Task: estimate the RPA@r2SCAN result for VS2H (R3m).
Answer: formation enthalpy -0.70 eV per atom

Q: What does DFT-r2SCAN give for Y4P3Bi (Pm-3m)?
A: The formation enthalpy is -1.57 eV per atom.

Task: estimate the DFT (LDA) result for WNi3 intermetallic (Pmmn) (remark: doubtful: it includes the strain energy of another functional's geometry).
Answer: formation enthalpy -0.15 eV per atom

Q: What does MACE-MPA-0 (machine-learned potential) give for Ca2Ni2Al intermetallic (Immm)?
A: The formation enthalpy is -0.33 eV per atom.

Q: What does DFT-PBEsol give for VIr2 intermetallic (Cmcm)?
A: The formation enthalpy is -0.43 eV per atom.

Q: What does optB88-vdW give for Sn6GePb5 (P3m1) (remark: doubtful: it includes the strain energy of another functional's geometry)?
A: The formation enthalpy is 0.20 eV per atom.

Q: What does WC give for zirconium titanium ruthenium nitride (Zr4TiRuN6) (Amm2) (remark: doubtful: it includes the strain energy of another functional's geometry)?
A: The formation enthalpy is -1.61 eV per atom.

Q: What does WC give for TiTa2Mo intermetallic (P4/mmm) (remark: doubtful: it includes the strain energy of another functional's geometry)?
A: The formation enthalpy is -0.05 eV per atom.

Q: What does DFT-r2SCAN give for titanium aluminum gallium nitride (Ti6AlGa2N3) (C2/c)?
A: The formation enthalpy is -1.26 eV per atom.

Task: estimate the RPA@PBEsol result for nickel boride (Ni5B2) (Cmmm) (spins ferromagnetic) (remark: doubtful: it includes the strain energy of another functional's geometry).
Answer: formation enthalpy -0.03 eV per atom

Task: estimate the DFT-r2SCAN result for Lu2SiSe (R-3m).
Answer: formation enthalpy -1.39 eV per atom

Task: estimate the PET-MAD-S 1.6 (machine-learned potential) result for SnCdGePAs (P1).
Answer: formation enthalpy -0.07 eV per atom